According to r2SCAN meta-GGA, a metal with a share of the trapped electrons at interstitial H (charge -1; with two electrons trapped on metals) in InGaZnO4 (amorphous, low density, 4.75 g/cm³) (remark: such values missed their lab check; a learned potential made the glass; some sites may ionize in a larger cell; most sites include a lasting rearrangement of the glass; most sites are probably less stable than at charge +1) has a mean absolute ⁷¹Ga quadrupolar coupling constant C_Q over 5 sites where that atom is Ga of 21.2 MHz, a ⁷¹Ga QCC magnitude (C_Q), min. of 5 sites where the metal is Ga of 17.3 MHz, a maximum magnitude of C_Q(⁷¹Ga) over 5 such Ga sites of 24.7 MHz and a ⁷¹Ga NMR C_Q magnitude spread (1σ, 5 sites where that atom is Ga) of 3.2 MHz.